Computed values

Within r2SCAN+rVV10, Mo2SSe3 (Pmn21) is found to have a density of 6.373 g/cm³, a mean distance to the nearest neighbour of 2.465 Å, a lattice constant a of 3.271 Å, a lattice constant b of 5.663 Å, a lattice constant c of 12.96 Å and a mean distance from Se to its 3 nearest neighbours of 2.526 Å.